First-principles data

With r²SCAN with HSE06 band edges, we obtain for Pt3Mo on amorphous HfO2 (remark: a learned potential made the glass; doubtful) a Schottky barrier Φ_p of 3.15 eV.

With r²SCAN+rVV10, we obtain for a film of Al (100) (Fm-3m) on KF (100) (Fm-3m), fit 2 a minimum interfacial distance of 1.81 Å and an interface dipole barrier of 2.29 eV.

Calculations on monolayer phosphorene on Al(100) with r²SCAN+rVV10 with HSE06 band edges (remark: this method failed a lab check: a barrier's change between two contacts, against spectra) yield a Schottky barrier Φ_n of 0.468 eV and a Schottky barrier Φ_p of 1.05 eV.

Calculations on Pnma MoO3(100) on R-3c Al2O3(11-23) with r²SCAN+rVV10 with HSE06 band edges yield a valence-band edge of MoO3 above that of Al2O3 of -1.34 eV and a conduction-band edge of MoO3 above that of Al2O3 of -6.33 eV.